| Crystal | Space group | Case | Theory | E_vac − E_F [eV] |
|---|---|---|---|---|
| Zr2Sn | P4/nmm | (100) surface, 8.1 Å film | hybrid DFT (HSE06) | 3.77 |